formula  space group  case  functional  result
Hf3Ti2Sb3  P63/mcm, no. 193  -  r2SCAN, harmonic  lowest Γ-point optical phonon frequency (r2SCAN, negative if imaginary) -48 cm⁻¹; r2SCAN maximum zone-center phonon frequency without the nonanalytic correction 280 cm⁻¹; lowest cell-doubling phonon frequency (r2SCAN, negative if imaginary) -62 cm⁻¹; phonon ω_min (r2SCAN, negative if imaginary, else 0) -62 cm⁻¹; highest frequency in the r²SCAN phonon dispersion 280 cm⁻¹
Sc5C2Br9  P-1, no. 2  -  r2SCAN, harmonic  lowest Γ-point optical phonon frequency (r2SCAN, negative if imaginary) 35 cm⁻¹; r2SCAN maximum zone-center phonon frequency without the nonanalytic correction 1283 cm⁻¹; lowest cell-doubling phonon frequency (r2SCAN, negative if imaginary) 21 cm⁻¹; phonon ω_min (r2SCAN, negative if imaginary, else 0) 0 cm⁻¹; highest frequency in the r²SCAN phonon dispersion 1283 cm⁻¹; r²SCAN mean phonon frequency 205 cm⁻¹
ordered Mg2Ge0.0625Si0.9375  Im-3m, no. 229  element: Ge  r2SCAN, harmonic  lowest Γ-point optical phonon frequency (r2SCAN, negative if imaginary) 120 cm⁻¹; r2SCAN maximum zone-center phonon frequency without the nonanalytic correction 344 cm⁻¹; lowest cell-doubling phonon frequency (r2SCAN, negative if imaginary) 96 cm⁻¹; phonon ω_min (r2SCAN, negative if imaginary, else 0) 0 cm⁻¹; highest frequency in the r²SCAN phonon dispersion 354 cm⁻¹; r²SCAN mean phonon frequency 228 cm⁻¹
palmierite-type Ba3Nb2O8  R-3m  -  r2SCAN, harmonic  lowest Γ-point optical phonon frequency (r2SCAN, negative if imaginary) -47 cm⁻¹; r2SCAN maximum zone-center phonon frequency without the nonanalytic correction 856 cm⁻¹; lowest cell-doubling phonon frequency (r2SCAN, negative if imaginary) -47 cm⁻¹; phonon ω_min (r2SCAN, negative if imaginary, else 0) -47 cm⁻¹; highest frequency in the r²SCAN phonon dispersion 874 cm⁻¹